La2Au (Pnma), (001) surface, 18.8 Å film; SG4 (remark: doubtful: it includes the strain energy of another functional's geometry); surface energy 0.9 J/m2
CaZnAsH (R-3m), (11-20) surface, thickness t = 6.1 Å; r2SCAN; ionization potential 4.3 eV
BaCaPt (P4/nmm), (100) surface, 7.1 Å film; HSE03; calculated band gap 0.0 eV
Cd5ZnSTe5 (Pmm2), neutral Cd vacancy (site 2 of 5), 24-atom cell; r2SCAN+rVV10 (remark: doubtful); net spin moment of the cell 0.442 μB; largest spin moment on one atom 0.055 μB
Ba₆Sn₃Al₂In (Cm); PBEsol; volume 43 Å³/atom
BaGa₃Al (I4mm), (100) surface, thickness t = 6.8 Å; WC; calculated band gap 0.0 eV
ordered Zr₀.₅Ti₀.₅SeTe (Pm), nanosheet, N = 2 layers; r2SCAN; work function 5.1 eV
Hf₈CN₅ (P1), substitutional O impurity at the N site (O(N)) (site 4 of 5), sublattice concentration 1/10; SevenNet-0 (machine-learned potential); substitution energy -1.5 eV
V₃C (Pmmn), (100) surface, thickness t = 4.1 Å; LDA; work function 4.8 eV
Sr₂Zn₃As₂O₂ (I4/mmm), (100) surface, thickness t = 8.1 Å; r2SCAN; calculated smallest direct gap 0.826 eV
ordered TiPtGe₀.₆Si₀.₄ (R3m), substitutional Au impurity at the Pt site (Au(Pt)) (site 2 of 5), 6.67% Au-doped; r2SCANh; calculated gap between filled and empty levels 0.000 eV
LaRhNiGa₂ (P4/nmm), neutral Ga vacancy (V(Ga)) (5-fold site), 30-atom supercell; BLYP; density of states within about 0.4 eV of the Fermi level 0.603 states/eV per atom
chromium disulfide (R3m), nanosheet, N = 3 layers; HISS (remark: doubtful); ionization potential 6.5 eV
HfSe₅ (Cmcm); SevenNet-l3i5+D3(BJ) (machine-learned potential); shear modulus (Hill average) 8.81 GPa; Young's modulus (Hill average) 23.83 GPa; highest zone-centre vibration of the computed cell 259.2 cm⁻¹; Poisson's ratio (Hill average) 0.353
TiV₅W₆ (Immm); PBEsol; bulk modulus 251 GPa
RbSO₄F (P-1), substitutional P impurity at the S site (P(S)), 16.7% P-doped; DD-r2SCANH (remark: doubtful); calculated widest gap near the Fermi level 5.256 eV
Na2CdTiO4 (I-4), (100) surface, 10.2 Å film; LDA; ionization potential 6.2 eV
Pd₃Ge (I4/mcm), substitutional Cu impurity at the Pd site (Cu(Pd)) (13-fold site), sublattice concentration 1/24; r2SCAN; substitution energy 0.5 eV
Mg3Cd3S4Te2 (P3m1), neutral Cd vacancy (next to 1 S and 3 Te), 48-atom cell, from the pure elements; PBEsol+D3(BJ) (remark: doubtful: it includes the strain energy of another functional's geometry); formation energy 2.0 eV
CuAl₂Se₄ (I-42m), (101) surface, thickness t = 19.1 Å; SOGGA; surface energy 0.6 J/m2
NbIr (Pmma), substitutional Zr impurity at the Nb site (Zr(Nb)) (site 1 of 2), sublattice concentration 1/12; TM; density of states within about 0.4 eV of the Fermi level 0.877 states/eV per atom
La₃CuSnS₇ (P6₃), substitutional Zn impurity at the Cu site (Zn(Cu)), sublattice concentration 1/4; vdW-DF2 (remark: doubtful: it includes the strain energy of another functional's geometry); substitution energy -0.2 eV
La₆AgIn₅, thin (010)-oriented layer, slab thickness ca. 8 Å, Miller indices {110} in the underlying cubic lattice, Sn substitution at the outermost In positions; r2SCAN; density of states within about 0.2 eV of the Fermi level 1.054 states/eV per atom
Co₃Si₂ (P-3m1), (10-11) surface, thickness t = 8.0 Å; PET-OMat-S (machine-learned potential); surface energy 2.0 J/m2